[DFT (r2SCAN)] ordered Ga0.5Al0.5O (R-3m), +1.2% strain applied along the [1-100] axis: density of states within about 0.2 eV of the Fermi energy = 0.011 states/eV per atom, E_strained − E_unstrained = 1.523 meV atom⁻¹, uniaxial stress (tension positive) = 3.898 GPa
[mBEEF] BaIn2H2 (P-3m1): density of states within about 0.2 eV of the Fermi energy = 0.049 states/eV per atom
[DFT-PBEsol] CaNiN (P42/mmc): density of states within about 0.2 eV of the Fermi energy = 0.447 states/eV per atom
[vdW-DF3-opt2] Pd3Ag (I4/mmm): density of states within about 0.2 eV of the Fermi energy = 1.413 states/eV per atom, ⟨vF⟩ = 2.346 10⁵ m/s
[WC] ZrPSe (Immm): density of states within about 0.2 eV of the Fermi energy = 0.176 states/eV per atom
[DFT (r2SCAN)] Ba3Mn2O5 (Immm) (remark: not the ground state): density of states within about 0.2 eV of the Fermi energy = 0.136 states/eV per atom, spin polarization near the Fermi level = 19.71 %, maximum spin magnetic moment on a single atom = 3.200 Bohr magnetons
[DFT (r2SCAN)] Pd3Au (Cmmm): density of states within about 0.2 eV of the Fermi energy = 1.375 states/eV per atom, Drude plasma energy ħω_p averaged over directions = 6.184 eV, direction-averaged ρλ = 6.204 10⁻¹⁶ Ω m²
[rVV10] ordered Zr1.5Ti1.5Te2 (Amm2), +1% strain applied along the [100] axis (remark: doubtful): density of states within about 0.2 eV of the Fermi energy = 0.668 states/eV per atom
[DFT-PBEsol] PdPt5Ag2 (Immm), -1.6% uniaxial strain along [001]: density of states within about 0.2 eV of the Fermi energy = 0.970 states/eV per atom, E_strained − E_unstrained = 1.828 meV atom⁻¹, uniaxial stress (tension positive) = -2.287 GPa
[DFT (r2SCAN)] Ti3S3Se2Te (R3), uniaxial [0001] strain of +3.6%, laterally clamped: density of states within about 0.2 eV of the Fermi energy = 0.277 states/eV per atom
[WC] SrLa2Se3 (P-3m1): density of states within about 0.2 eV of the Fermi energy = 0.454 states/eV per atom
[DFT-PBEsol] HfAuCu4 (F-43m), -1% (001) biaxial strain: density of states within about 0.2 eV of the Fermi energy = 0.525 states/eV per atom, E_strained − E_unstrained = 2.471 meV atom⁻¹, direction-averaged in-plane stress σip (positive for tension) = -3.004 GPa
[DFT-PBEsol] CuO (P42/mmc), -1.2% strain applied along the [001] axis: density of states within about 0.2 eV of the Fermi energy = 0.538 states/eV per atom, ⟨vF⟩ = 3.094 10⁵ m/s, Drude plasma energy ħω_p averaged over directions = 3.730 eV, unscreened plasma energy in the basal plane = 3.156 eV, c-axis unscreened plasma energy = 4.670 eV, direction-averaged ρλ = 11.88 10⁻¹⁶ Ω m²
[WC] Ti2AlC (R-3m): density of states within about 0.2 eV of the Fermi energy = 0.374 states/eV per atom, ⟨vF⟩ = 3.953 10⁵ m/s
[r2SCAN-L] Cu6GaGe (P-6m2): density of states within about 0.2 eV of the Fermi energy = 0.318 states/eV per atom
[BEEF-vdW] HfVW2 (Cmmm), on the lattice of NbVW2: density of states within about 0.2 eV of the Fermi energy = 1.010 states/eV per atom, ⟨vF⟩ = 3.972 10⁵ m/s
[hybrid DFT (HSE06)] Ca3CoC4 (C2/m): density of states within about 0.2 eV of the Fermi energy = 0.208 states/eV per atom, polycrystalline shear modulus in the Voigt-Reuss-Hill approximation = 27.65 GPa, Young's modulus E in the Hill approximation = 73.41 GPa, Hill-averaged Poisson ratio = 0.327, longitudinal wave velocity of the polycrystalline aggregate = 5.919 km s⁻¹, polycrystalline shear wave velocity = 2.999 km s⁻¹
[DFT (r2SCAN)] CsCl-type PtAl: density of states within about 0.2 eV of the Fermi energy = 0.316 states/eV per atom, ⟨vF⟩ = 9.963 10⁵ m/s
[hybrid DFT (HSE06)] ScZnGaAl (Pmmm): density of states within about 0.2 eV of the Fermi energy = 0.236 states/eV per atom, ⟨vF⟩ = 9.513 10⁵ m/s, polycrystalline shear modulus in the Voigt-Reuss-Hill approximation = 69.12 GPa, Young's modulus E in the Hill approximation = 163.7 GPa, Hill-averaged Poisson ratio = 0.184, longitudinal wave velocity of the polycrystalline aggregate = 5.920 km s⁻¹
[PBEsol+SOC] CrAg3S4 (P-43m), in the unit cell of CrAg3Se4: density of states within about 0.2 eV of the Fermi energy = 0.576 states/eV per atom, maximum spin magnetic moment on a single atom = 1.408 Bohr magnetons, highest atom-resolved orbital moment mL in absolute value = 0.025 Bohr magnetons
[HISS] Y3InO (Pm-3m): density of states within about 0.2 eV of the Fermi energy = 0.548 states/eV per atom, polycrystalline shear modulus in the Voigt-Reuss-Hill approximation = 50.75 GPa, Young's modulus E in the Hill approximation = 127.8 GPa, elastic modulus C11 = 148.3 GPa, elastic modulus C12 = 58.48 GPa, elastic modulus C44 = 55.09 GPa
[DFT (LDA)] 2H-NbS2, +4.5% shear deformation between [1-100] and [0001]: density of states within about 0.2 eV of the Fermi energy = 0.854 states/eV per atom, E_strained − E_unstrained = 2.472 meV atom⁻¹, tangential stress = 0.942 GPa
[vdW-DF3-opt2] In3BN4 (P-43m): density of states within about 0.2 eV of the Fermi energy = 0.049 states/eV per atom
[hybrid DFT (HSE06)] Ta3W2V (P4/mmm): density of states within about 0.2 eV of the Fermi energy = 0.804 states/eV per atom